With HSE06, we obtain for tetragonal LuAgO (space group P4/nmm) a volume of 17.8 Å³/atom.
With r2SCAN, we obtain for tetragonal Mo3Rh2Cu3 (space group P-4m2) a theoretical band gap of 0.00 eV.
Calculations on hexagonal Ti6Se5O (space group P-62m) with PBEsol yield a formation energy of -1.32 eV/atom.
Calculations on triclinic CsMgBeF5 (space group P1) with PBEsol (remark: doubtful) yield a hole mass (harmonic mean over directions) of 5.599 m_e.